DFT-r2SCAN predicts that interstitial S at the asymmetric 52.2° grain boundary (3 -4 0)/(2 -11 10) (Σ75) in fcc Cu (site ranked 2 of 62 from the most stable by a learned potential, 1.04 solute atoms per nm²) has a shortest S-Cu contact of 2.29 Å, a Bader charge qB of the S impurity of -0.76 e and a Voronoi volume of the sulfur solute atom of 12.5 Å^3.